NaYSe$_{2}$ in R$\bar{3}$m was studied in HSE06, where its computed band gap equals 2.7 eV.

InAl(BO3)2 in R-3 was studied in HSE06, where its computed least direct gap equals 6.10 eV, its density equals 4.73 g/cm³ and its energy above competing phases equals 7 meV/atom.

Within r2SCAN, CaGe(PO$_{4}$)$_{2}$ in C2/c is found to have a net moment of 0.0 μB/atom.

CdInAsS in R3m (start: HSE06) was studied in G0W0 from HSE06 with spin-orbit coupling, where its computed band gap equals 1.1 eV.

Cs2Li2GeO4 in P-1 was studied in r2SCAN, quasi-harmonic to first order, where its mean linear thermal expansion at 300 K by r2SCAN equals 18.3 10⁻⁶/K, its mean Grüneisen parameter at 300 K by r2SCAN equals 0.98 and its thermal pressure coefficient at 300 K by r2SCAN equals 1.92 MPa/K.

AlNb3N4 in Pm-3m was studied in r2SCAN, where its ratio of the second-greatest to the greatest of the three principal plasma energies equals 1, its share of sunlight that a flat surface absorbs equals 13 %, its transmittance of daylight through a film 10 nm thick equals 48 %, its plasmonic quality −ε1/ε2 at 800 nm equals 4.46, its reflectance at 800 nm equals 93 % and its contrast of the reflectance between polarisations at 800 nm equals 0 points.

Within r2SCAN, the cerium zirconate (211) surface in Fd$\bar{3}$m is found to have a work function of 3.5 eV.

Within perturbation theory (r2SCAN), BaIn2Te4 in Cccm is found to have an electronic permittivity, as AMSET was given it of 7.5.

the V$_{3}$Sn (111) surface in Pm$\bar{3}$n was studied in r2SCAN, where its surface energy equals 2.1 J/m2.

Within r2SCAN, Li2Ba2In in C2/c is found to have a density of 3.79 g/cm³, an energy above competing phases of 10 meV/atom, a cohesive energy of 2.19 eV/atom and a states at Fermi level of 0.33 per eV per atom.

the MgRh$_{2}$P (130) surface in Cmcm was studied in r2SCAN, where its surface energy equals 1.2 J/m2.

RhAu$_{7}$ in Fm$\bar{3}$m was studied in r2SCAN, where its net moment equals 0.0 μB/atom.

Within r2SCAN, Y$_{2}$In$_{3}$ in Fdd2 is found to have a shear modulus of 34 GPa and a Young's modulus of 88 GPa.

the fluorite calcium fluoride (111) surface was studied in r2SCAN, where its surface energy equals 0.5 J/m2. In the lab, the (111) surface of CaF2 (Fm-3m) shows a surface energy of 0.45 J/m² ((111) face, 298 K).

Within r2SCAN+rVV10, Bi$_{6}$SeO$_{12}$ in R$\bar{3}$ is found to have a net moment of 0.0 μB/atom.

CsSnSe$_{3}$ in P$\bar{1}$ was studied in HSE06, where its computed least direct gap equals 2.14 eV.

Within r2SCAN, elpasolite Rb2NaAlF6 in Fm-3m is found to have an energy of formation of -3.5 eV/atom.

the PdB$_{2}$O$_{4}$ (301) surface in I$\bar{4}$2d was studied in r2SCAN (remark: may be polar), where its surface energy equals 1.2 J/m2.

chalcopyrite magnesium silicon phosphide in I$\bar{4}$2d was studied in Boltzmann equation in r2SCAN, where its share of the lattice thermal conductivity that is tunnelling between modes at 300 K by the Boltzmann equation in r2SCAN equals 1.00 %, its ratio of the best direction's lattice thermal conductivity to the worst's at 300 K by the Boltzmann equation in r2SCAN equals 1.02, its lattice thermal conductivity in its worst direction at 300 K by the Boltzmann equation in r2SCAN equals 26.00 W/(m K), its mean width of the phonons, as a share of their frequency, at 300 K by the Boltzmann equation in r2SCAN equals 0.60 % and its mean lattice thermal conductivity in r2SCAN at 300 K equals 26.38 W/(m K).

The (011) surface of Fe2Al9 in P21/c was studied in r2SCAN, where its surface energy equals 1.4 J/m2.

Si$_{2}$Se in Cmcm (temperature: 300) was studied in HSE06+D3, where its lattice thermal conductivity along c at 300 K by the Boltzmann equation in HSE06 equals 27.03 W/(m K).

Ca$_{2}$BiMnO$_{6}$ in Cmc2$_{1}$ was studied in r2SCAN, where its bulk modulus equals 72 GPa.

Within r2SCAN+rVV10, ordered GaSb$_{0.25}$P$_{0.75}$ in Amm2 is found to have a bulk modulus of 78 GPa.

Within r2SCAN, rock-salt strontium polonide is found to have a shear modulus of 20 GPa and a Young's modulus of 49 GPa.